Computed values

Formula	Space group	Case	Theory	Remark	Result
rhombohedral K3(B12H12)I	R-3m	electron transport	r²SCAN+SOC	-	Seebeck coefficient at 600 K and a carrier concentration of 1e+18 cm⁻³ -477 μV/K; Seebeck coefficient at 600 K and a carrier concentration of 1e+19 cm⁻³ -282 μV/K; Seebeck coefficient at 600 K and a carrier concentration of 1e+20 cm⁻³ -113 μV/K
monoclinic Ca3Ge2As4	P21/c	electron transport	HSE	-	Seebeck coefficient at 600 K and a carrier concentration of 1e+18 cm⁻³ -622 μV/K; Seebeck coefficient at 600 K and a carrier concentration of 1e+19 cm⁻³ -424 μV/K; Seebeck coefficient at 600 K and a carrier concentration of 1e+20 cm⁻³ -231 μV/K; Seebeck coefficient at 600 K and a carrier concentration of 1e+21 cm⁻³ -59 μV/K
cubic double perovskite strontium magnesium tungstate	-	p-type carriers	HSE06+SOC	-	Seebeck coefficient at 600 K and a carrier concentration of 1e+18 cm⁻³ 807 μV/K; Seebeck coefficient at 600 K and a carrier concentration of 1e+19 cm⁻³ 609 μV/K; Seebeck coefficient at 600 K and a carrier concentration of 1e+20 cm⁻³ 411 μV/K; Seebeck coefficient at 600 K and a carrier concentration of 1e+21 cm⁻³ 217 μV/K
β-cuprous thiocyanate	P63mc	electron transport	r²SCAN+SOC	-	Seebeck coefficient at 600 K and a carrier concentration of 1e+18 cm⁻³ -721 μV/K; Seebeck coefficient at 600 K and a carrier concentration of 1e+19 cm⁻³ -523 μV/K; Seebeck coefficient at 600 K and a carrier concentration of 1e+20 cm⁻³ -326 μV/K; Seebeck coefficient at 600 K and a carrier concentration of 1e+21 cm⁻³ -141 μV/K
trigonal MgSnTeO6	P321	electron transport	r²SCAN+SOC	-	Seebeck coefficient at 600 K and a carrier concentration of 1e+18 cm⁻³ -445 μV/K; Seebeck coefficient at 600 K and a carrier concentration of 1e+19 cm⁻³ -251 μV/K; Seebeck coefficient at 600 K and a carrier concentration of 1e+20 cm⁻³ -93 μV/K
RuBi4I2	I4/m	holes	HSE06+SOC	-	Seebeck coefficient at 600 K and a carrier concentration of 1e+18 cm⁻³ 670 μV/K; Seebeck coefficient at 600 K and a carrier concentration of 1e+19 cm⁻³ 528 μV/K; Seebeck coefficient at 600 K and a carrier concentration of 1e+20 cm⁻³ 329 μV/K; Seebeck coefficient at 600 K and a carrier concentration of 1e+21 cm⁻³ 121 μV/K
orthorhombic Ca2CdP2	Cmc21	p-type carriers	HSE06+SOC	-	Seebeck coefficient at 600 K and a carrier concentration of 1e+18 cm⁻³ 564 μV/K; Seebeck coefficient at 600 K and a carrier concentration of 1e+19 cm⁻³ 369 μV/K; Seebeck coefficient at 600 K and a carrier concentration of 1e+20 cm⁻³ 201 μV/K; Seebeck coefficient at 600 K and a carrier concentration of 1e+21 cm⁻³ 93 μV/K
Ba(N3)2	P21/m	holes	HSE06+SOC	-	Seebeck coefficient at 600 K and a carrier concentration of 1e+18 cm⁻³ 785 μV/K; Seebeck coefficient at 600 K and a carrier concentration of 1e+19 cm⁻³ 587 μV/K; Seebeck coefficient at 600 K and a carrier concentration of 1e+20 cm⁻³ 390 μV/K; Seebeck coefficient at 600 K and a carrier concentration of 1e+21 cm⁻³ 204 μV/K
tetragonal yttrium oxide fluoride	-	p-type carriers	HSE06+SOC	-	Seebeck coefficient at 600 K and a carrier concentration of 1e+18 cm⁻³ 835 μV/K; Seebeck coefficient at 600 K and a carrier concentration of 1e+19 cm⁻³ 637 μV/K; Seebeck coefficient at 600 K and a carrier concentration of 1e+20 cm⁻³ 439 μV/K; Seebeck coefficient at 600 K and a carrier concentration of 1e+21 cm⁻³ 241 μV/K
tetragonal bismuth oxysulphide	I4/mmm	p-type carriers	HSE06+SOC	-	Seebeck coefficient at 600 K and a carrier concentration of 1e+18 cm⁻³ 837 μV/K; Seebeck coefficient at 600 K and a carrier concentration of 1e+19 cm⁻³ 639 μV/K; Seebeck coefficient at 600 K and a carrier concentration of 1e+20 cm⁻³ 440 μV/K; Seebeck coefficient at 600 K and a carrier concentration of 1e+21 cm⁻³ 239 μV/K
PtSiSb	Pbca	holes	HSE06+SOC	-	Seebeck coefficient at 600 K and a carrier concentration of 1e+18 cm⁻³ 307 μV/K; Seebeck coefficient at 600 K and a carrier concentration of 1e+19 cm⁻³ 402 μV/K; Seebeck coefficient at 600 K and a carrier concentration of 1e+20 cm⁻³ 232 μV/K; Seebeck coefficient at 600 K and a carrier concentration of 1e+21 cm⁻³ 79 μV/K
rhombohedral ScNbNi2Sn2	R3m	p-type carriers	HSE06+SOC	-	Seebeck coefficient at 600 K and a carrier concentration of 1e+18 cm⁻³ 158 μV/K; Seebeck coefficient at 600 K and a carrier concentration of 1e+19 cm⁻³ 480 μV/K; Seebeck coefficient at 600 K and a carrier concentration of 1e+20 cm⁻³ 300 μV/K; Seebeck coefficient at 600 K and a carrier concentration of 1e+21 cm⁻³ 125 μV/K
rhombohedral Ba7Pd(BO3)6	R-3	p-type carriers	r²SCAN+SOC	The holes are so heavy that they may hop rather than move in bands, which the calculation assumes	Seebeck coefficient at 600 K and a carrier concentration of 1e+18 cm⁻³ 792 μV/K; Seebeck coefficient at 600 K and a carrier concentration of 1e+19 cm⁻³ 594 μV/K; Seebeck coefficient at 600 K and a carrier concentration of 1e+20 cm⁻³ 395 μV/K; Seebeck coefficient at 600 K and a carrier concentration of 1e+21 cm⁻³ 195 μV/K
rhombohedral Tl6TeO12	R-3	electron transport	r²SCAN+SOC	The undoped crystal's own electrons and holes change the coefficient by 10 μV/K or more up to 10¹⁸ per cm³ at 300 K, up to 10¹⁹ at 600 K and up to 10¹⁹ at 900 K, and the second set's often at heavier doping and lower temperature too. Those values hang on the gap, and on giving electrons and holes the same relaxation time. r2SCAN usually makes a gap too narrow. HSE06 gives these bands a gap of 0.81 eV	Seebeck coefficient at 600 K and a carrier concentration of 1e+18 cm⁻³ -99 μV/K; Seebeck coefficient at 600 K and a carrier concentration of 1e+19 cm⁻³ -95 μV/K; Seebeck coefficient at 600 K and a carrier concentration of 1e+20 cm⁻³ -48 μV/K
trigonal lanthanum oxyselenide	P-3m1	p-type carriers	HSE06+SOC	-	Seebeck coefficient at 600 K and a carrier concentration of 1e+18 cm⁻³ 604 μV/K; Seebeck coefficient at 600 K and a carrier concentration of 1e+19 cm⁻³ 407 μV/K; Seebeck coefficient at 600 K and a carrier concentration of 1e+20 cm⁻³ 219 μV/K; Seebeck coefficient at 600 K and a carrier concentration of 1e+21 cm⁻³ 82 μV/K
AgZnF3	R-3c	electrons	r²SCAN+SOC	-	Seebeck coefficient at 600 K and a carrier concentration of 1e+18 cm⁻³ -475 μV/K; Seebeck coefficient at 600 K and a carrier concentration of 1e+19 cm⁻³ -280 μV/K; Seebeck coefficient at 600 K and a carrier concentration of 1e+20 cm⁻³ -111 μV/K